Computed values

Within rev-vdW-DF2, a bilayer of BiTeI (Te-Bi-I from the bottom) on BiTeI (I-Bi-Te from the bottom) in AcB AcB stacking (stacking sequence read from the bottom up, capital letters denote anions) (remark: not checked against measurements; sensitive to the choice of valence shells) is found to have an energy relative to AcB CbA stacking of -32.56 meV per unit cell and an interlayer spacing between the facing atomic planes of 2.939 Å.